First-principles data

At the r²SCAN level, L10 VIr in P4/mmm shows a product of resistivity and electron mean free path along the least favourable axis of 9.79 ×10⁻¹⁶ Ω m².